Computed values

α-cristobalite SiO2(101) with 4.9 single silanols per nm², reaction Y-O-H* + Ti(OMe)4 → Y-O-Ti(OMe)3* + MeOH (next cycle's ligand exchange; following O-H* + YCp3 → O-Y(C5H5)2* + CpH and then O-Y(C5H5)2* + H2O → O-Y(C5H5)(OH)* + CpH and then O-Y(C5H5)(OH)* + H2O → O-Y(OH)2* + CpH; the grafted Y is bonded to three O and one OH of the surface), 1.63 nm² cell by r²SCAN+rVV10 (remark: this method missed its lab check on barriers; a surface group had already gained or lost an atom, unlike in the equation; the reference surface relaxed to a lower form; the starting fragment isn't quite the equation's) → Ea (from the adsorbed state) 0.91 eV, TS energy relative to isolated reactants -1.49 eV, reverse activation energy relative to the adsorbed products 0.20 eV, overall ΔE‡ including the desorption step (greatest rise from any state to any that follows it) 1.32 eV